Simulation summary

* LiMgPdSb in F-43m, (111) surface: PBEsol surface energy 0.71 J/m2